pristine (-111) facet of m-ZrO2, Sn atom (bonded to 4 N, and to 2 O of the surface) of intact adsorbed Sn(NMe2)4, adsorption density 0.75 nm⁻² by PBEsol ΔSCF on r²SCAN+rVV10 geometries (remark: not checked against measurements) => core-level Sn 3d5/2 binding-energy shift (relative to Sn bonded to 4 N in gaseous Sn(NMe2)4) -0.60 eV
amorphous InGaZnO4 with 6.9 OH groups/nm², Sn atom (in Br2HOSn; bonded to O and 2 Br, and to 3 O of the surface) of the adsorbed product of the step O-SnBr3* + H2O → O-SnBr2(OH)* + HBr (earlier: SnBr4 binds at O-H and loses Br as HBr), adsorption density 0.86 nm⁻² by HSE06 ΔSCF on r²SCAN+rVV10 geometries (remark: not checked against measurements; one small patch, and a learned potential made the glass; the surface is metastable, as it has a lower form; the product may have lower forms) => core-level Sn 3d5/2 binding-energy shift (relative to Sn bonded to 4 Br in gaseous SnBr4) -2.60 eV
F/Si(100)-(2×1) (1 ML, one F per dimer atom), Sn atom (in C6H18N3Sn; bonded to 3 N, and to F of the surface) of reacted Sn(NMe2)4 (split into C6H18FN3Sn (with F from the slab, with no bond to the surface) and C2H6N (on Si)), adsorption density 0.85 nm⁻² by PBEsol ΔSCF on r²SCAN+rVV10 geometries (remark: not checked against measurements; other products may be lower) => core-level Sn 3d5/2 binding-energy shift (relative to Sn bonded to 4 N in gaseous Sn(NMe2)4) 1.00 eV
gaseous tin tetrabromide (SnBr4), Sn atom (bonded to 4 Br), molecule in isolation by all-electron r²SCAN ΔSCF on r²SCAN+rVV10 geometries => core-level Sn 3d5/2 binding-energy shift (relative to Sn bonded to 4 C in gaseous SnMe4) 3.20 eV